{"compound": "amorphous Ga-Zn-O with Ga:Zn = 1:5", "system": "Zn atom (bonded to 4 O; 2.86 Å from the defect) at interstitial H (charge +1; as a hydroxyl; nearest metals Zn at 2.3 Å, Zn at 2.3 Å, Zn at 2.4 Å, Zn at 2.6 Å and Zn at 2.9 Å)", "method": "LAK on r2SCAN geometries", "remark": "such values missed their lab check; a learned potential made the glass", "C_Q (e²qQ/h) of ⁶⁷Zn [MHz]": -15.3}
{"compound": "amorphous phase of In-Ga-Zn-O with 3:1:1 cation stoichiometry", "system": "Zn atom (bonded to 3 O; to 4 O without the defect; 1.79 Å from the defect) at an O vacancy (charge 0; the missing O was bonded to 2 In and 2 Zn; nearest metals Zn at 1.6 Å, Zn at 1.8 Å, In at 1.8 Å, In at 2.5 Å and Zn at 3.7 Å)", "method": "HSE06 on r2SCAN geometries", "remark": "such values missed their lab check; a learned potential made the glass", "C_Q (e²qQ/h) of ⁶⁷Zn [MHz]": 19.4}
{"compound": "amorphous phase of In-Ga-Zn-O with 5:1:3 cation stoichiometry", "system": "Zn atom (bonded to 4 O; 3.36 Å from the defect) at interstitial H (charge -1; as H on metal; nearest metals In at 1.8 Å, In at 2.0 Å, Zn at 2.5 Å, Zn at 2.7 Å and In at 2.9 Å)", "method": "HSE06 on r2SCAN geometries", "remark": "such values missed their lab check; a learned potential made the glass; usually not the lowest form at this charge", "C_Q (e²qQ/h) of ⁶⁷Zn [MHz]": -22.5}
{"compound": "amorphous In-Zn-O with In:Zn = 1:2", "system": "Zn atom (with a share of the trapped electrons; neighbours O at 1.97, 1.97 and 2.22 Å; nearest metal Zn at 2.36 Å; 2.2 Å from the defect) at interstitial H (charge -1; as a hydroxyl; nearest metals Zn at 2.2 Å, Zn at 2.5 Å, Zn at 2.6 Å, In at 2.8 Å and In at 2.9 Å)", "method": "HSE06 on r2SCAN geometries", "remark": "such values missed their lab check; a learned potential made the glass; it may ionize in a larger cell; metals trap two of the electrons, and in HSE06 such forms are almost never as stable as charge +1", "C_Q (e²qQ/h) of ⁶⁷Zn [MHz]": 21.9, "EFG asymmetry parameter η": 0.50}
{"compound": "amorphous Ga-Zn oxide (Ga:Zn = 1:2)", "system": "Zn atom (with a share of the trapped electrons; neighbours O at 1.94 and 1.94 Å; nearest metal Ga at 2.47 Å; 1.29 Å from the defect) at an O vacancy (charge 0; the missing O was bonded to 1 Ga and 2 Zn; nearest metals Zn at 1.3 Å, Ga at 1.6 Å, Zn at 2.2 Å, Zn at 3.4 Å and Ga at 3.4 Å)", "method": "r2SCAN", "remark": "such values missed their lab check; a learned potential made the glass", "C_Q (e²qQ/h) of ⁶⁷Zn [MHz]": 41.8, "EFG asymmetry parameter η": 0.34}
{"compound": "amorphous phase of In-Ga-Zn-O with 1:2:1 cation stoichiometry", "system": "Zn atom (bonded to 4 O; 3.71 Å from the defect) at an O vacancy (charge +2; the missing O was bonded to 2 Ga and 2 Zn; nearest metals Ga at 2.1 Å, Zn at 2.2 Å, Zn at 2.5 Å, Ga at 2.6 Å and Ga at 3.4 Å)", "method": "LAK on r2SCAN geometries", "remark": "such values missed their lab check; a learned potential made the glass; the sign means little, as η is near 1", "C_Q (e²qQ/h) of ⁶⁷Zn [MHz]": -16.6}
{"compound": "amorphous In-Zn oxide (In:Zn = 1:5)", "system": "Zn atom (bonded to 5 O; to 4 O without the defect; 3.80 Å from the defect) at interstitial H (charge -1; as H on metal; nearest metals Zn at 1.6 Å, Zn at 1.7 Å, Zn at 2.4 Å, Zn at 2.5 Å and In at 3.1 Å)", "method": "HSE06 on r2SCAN geometries", "remark": "such values missed their lab check; a learned potential made the glass; usually not the lowest form at this charge", "C_Q (e²qQ/h) of ⁶⁷Zn [MHz]": -22.0}
{"compound": "amorphous phase of In-Ga-Zn-O with 4:1:1 cation stoichiometry", "system": "Zn atom (neighbours O at 1.91, 2.02, 2.16 and 2.16 Å; H at 1.73 Å; nearest metal In at 2.98 Å; 1.73 Å from the defect) at an O vacancy with one H 3.6 Å away (charge -1; as H on metal; the missing O was bonded to 2 In, 1 Ga and 1 Zn; the metals nearest to the vacant site are Zn at 1.8 Å, In at 1.8 Å, Zn at 2.5 Å, In at 2.7 Å and In at 3.5 Å)", "method": "LAK on r2SCAN geometries", "remark": "such values missed their lab check; a learned potential made the glass; it may ionize in a larger cell; metals trap two of the electrons, and in HSE06 such forms are almost never as stable as charge +1; the sign means little, as η is near 1", "C_Q (e²qQ/h) of ⁶⁷Zn [MHz]": 19.6, "EFG asymmetry parameter η": 0.88}